Computed values

We ran HSE06 (partly with r2SCAN force constants) + T-matrix and Boltzmann transport on Hf_Zn in rhombohedral indium gallium zinc oxide (R3m) (ordered approximant, +2 charged defect, excl. free-carrier scattering, directional avg.) (remark: the same calculation in r2SCAN missed its lab check on dopants that give free carriers; the defect's scattering is probably a little low; the real, disordered material conducts heat much less well) and found that its threshold defect concentration (lowering the lattice thermal conductivity at 300 K by 10%) is 3.2e+19 cm⁻³ and its threshold defect concentration (lowering the lattice thermal conductivity at 300 K by 50%) is 6.4e+20 cm⁻³.
When Se_C in cubic carbon (Fd-3m) (+2 charge state, excluding phonon scattering by free carriers) is calculated with r2SCAN + T-matrix and Boltzmann transport (remark: this method missed its lab check on dopants that give free carriers), the threshold defect concentration (lowering the lattice thermal conductivity at 300 K by 10%) is 1.3e+18 cm⁻³ and the threshold defect concentration (lowering the lattice thermal conductivity at 300 K by 50%) is 2.2e+19 cm⁻³.
We ran HSE06 (partly with r2SCAN force constants) + T-matrix and Boltzmann transport on P_O in β-gallium oxide (threefold-coordinated O site with two tetrahedral Ga neighbors, -1 charge state, P displaced off-site, free-carrier scattering neglected, directionally averaged) (remark: the same calculation in r2SCAN missed its lab check on dopants that give free carriers; the defect's scattering is probably a little low) and found that its threshold defect concentration (lowering the lattice thermal conductivity at 300 K by 10%) is 3.6e+19 cm⁻³ and its threshold defect concentration (lowering the lattice thermal conductivity at 300 K by 50%) is 6e+20 cm⁻³.
When F_N in wurtzite gallium nitride (neutral defect, fluorine relaxed off-site into a vacancy–interstitial-like configuration, averaged over crystal directions) is calculated with r2SCAN + T-matrix and Boltzmann transport (remark: this method missed its lab check; rough, as an atom is too loosely held to be harmonic), the threshold defect concentration (lowering the lattice thermal conductivity at 300 K by 10%) is 2.1e+18 cm⁻³ and the threshold defect concentration (lowering the lattice thermal conductivity at 300 K by 50%) is 3.6e+19 cm⁻³.
When Sn_As in cubic gallium arsenide (-1 charge state, excluding phonon scattering by free carriers) is calculated with HSE06 (partly with r2SCAN force constants) + T-matrix and Boltzmann transport (remark: the same calculation in r2SCAN missed its lab check on dopants that give free carriers; the defect's scattering is probably a little low), the threshold defect concentration (lowering the lattice thermal conductivity at 300 K by 10%) is 2.2e+19 cm⁻³ and the threshold defect concentration (lowering the lattice thermal conductivity at 300 K by 50%) is 4.5e+20 cm⁻³.
We ran r2SCAN + T-matrix and Boltzmann transport on Ge_Si in zinc-blende silicon carbide (zero net charge) (remark: this method missed its lab check; may not be converged in the phonon mesh) and found that its threshold defect concentration (lowering the lattice thermal conductivity at 300 K by 10%) is 5.2e+18 cm⁻³ and its threshold defect concentration (lowering the lattice thermal conductivity at 300 K by 50%) is 1.2e+20 cm⁻³.
When Ni on Sn's site in rutile SnO2 (P42/mnm) (neutral, averaged over directions) is calculated with PBEsol (partly with r2SCAN force constants) + T-matrix and Boltzmann transport (remark: the same calculation in r2SCAN missed its lab check), the threshold defect concentration (lowering the lattice thermal conductivity at 300 K by 10%) is 4.5e+19 cm⁻³ and the threshold defect concentration (lowering the lattice thermal conductivity at 300 K by 50%) is 7.6e+20 cm⁻³.
We ran r2SCAN + T-matrix and Boltzmann transport on Ti_Al in wurtzite aluminum nitride (charge state +1, free-carrier scattering neglected, directionally averaged) (remark: this method missed its lab check on dopants that give free carriers; the defect's scattering is probably a little low) and found that its threshold defect concentration (lowering the lattice thermal conductivity at 300 K by 10%) is 1.6e+19 cm⁻³ and its threshold defect concentration (lowering the lattice thermal conductivity at 300 K by 50%) is 2.5e+20 cm⁻³.